First-principles data

Y3Ru2Ir in P4/mmm
functional: r²SCAN
electric field gradient Vzz at Ir: -6.10 ×10²¹ V/m²
ηQ(Ir): 0.00
abs(CQ) for Ir: 120 MHz
frequency of the uppermost Ir NQR line: 60.2 MHz

MgTi2Pt2 in P4/mbm, tetragonal
functional: r²SCAN
electric field gradient Vzz at Pt: 18.2 ×10²¹ V/m²
ηQ(Pt): 0.47